Within r²SCAN+rVV10 with HSE06 band edges, a K2PdCl4 (001) [P4/mmm]/Al2O3 (01-12) [R-3c] stack is found to have a VBO (K2PdCl4 − Al2O3) of 0.284 eV and a CBO (K2PdCl4 − Al2O3) of -4.86 eV.
Within r²SCAN+rVV10, Ta5Ge3 (110) [I4/mcm] on top of AlAsO4 (10-12) [P3_121], fit 2 is found to have a minimum atom–atom distance between film and substrate of 1.91 Å.
Within r²SCAN+rVV10, Im-3m Ta(100) on I41/a CaMoO4(001) is found to have a minimum atom–atom distance between film and substrate of 2.04 Å and an interface dipole Δ of -0.0815 eV.
FeNi (100) [P4/mmm] on top of Mg2Sn (110) [Fm-3m], fit 2 was studied in r²SCAN+rVV10, where its minimum atom–atom distance between film and substrate equals 2.50 Å and its interface dipole Δ equals 0.570 eV.
Within r²SCAN+rVV10, Fe (100) [Im-3m] on top of RuSi (100) [P2_13], fit 2 (remark: this method failed a lab check: work of separation) is found to have a work of interfacial separation of 3.45 J/m².
Within HSE06 with spin–orbit coupling, the In0.4375Al0.25Ga0.3125As0.875P0.125/InAlP (In content 87.5%) heterojunction, pseudomorphic on In0.875Al0.125P(001) is found to have a CBO (In0.875Al0.125P − In0.4375Al0.25Ga0.3125As0.875P0.125) of 0.126 eV, a VBO (In0.4375Al0.25Ga0.3125As0.875P0.125 − In0.875Al0.125P) of 0.332 eV, a computed energy gap of In0.4375Al0.25Ga0.3125As0.875P0.125 of 1.21 eV and a computed energy gap of In0.875Al0.125P of 1.67 eV.
Within r²SCAN, CoYSi2 (001) (Cmcm) (spin-paired calculation) is found to have a specific surface energy of 1.57 J/m².
ScAl3 (111) [Pm-3m] on top of CoSi2 (111) [Fm-3m] was studied in r²SCAN+rVV10, where its work of interfacial separation equals 2.68 J/m², its minimum atom–atom distance between film and substrate equals 2.47 Å and its contact potential difference Φ(ScAl3) − Φ(CoSi2) equals -0.840 eV.